Computed values

Crystal  Space group  Theory  Electronic DOS in a window of about ±0.4 eV centered on the Fermi energy [states/eV per atom]
monoclinic Al6Cu4CoRu  P2/m  revPBE  0.432